At the r2SCAN level, Zr3OsCu (space group Cmcm) shows an average interband ε₂ between 800 and 2500 nm of 47.

At the r2SCAN level, Ca2Pd6B (space group Fm-3m) shows a D(EF) of 0.21 per eV per atom.